Computed values

[GGA-PBEsol] hcp Rh (P6₃/mmc, hexagonal), at 1.5 GPa: softest optical mode frequency at q = 0 (negative if unstable) = 160.8 1/cm
[r²SCAN] AcI₃ (P6₃/m, hexagonal): softest optical mode frequency at q = 0 (negative if unstable) = 49.60 1/cm, mean electronic dielectric constant ε∞ = 4.455, long-wavelength refractive index n∞ averaged over polarisation directions = 2.111, birefringence (ne − no) = 0.084